Computed values

1. low-density amorphous structure of InGaZnO4 at 5.53 grams per cubic centimetre, O atom (bonded to 2 In and 2 Zn; 2.82 Å from the defect) at an O vacancy holding one H (charge +1; as H on metal; the missing O was bonded to 1 In, 1 Ga and 2 Zn; nearest metals Ga at 1.9 Å, Zn at 2.0 Å, In at 2.3 Å, Zn at 2.6 Å and Ga at 3.5 Å): DFT-r2SCAN (remark: such values missed their lab check; a learned potential made the glass) nuclear quadrupole coupling constant C_Q of ¹⁷O 2.25 MHz, quadrupolar asymmetry 0.68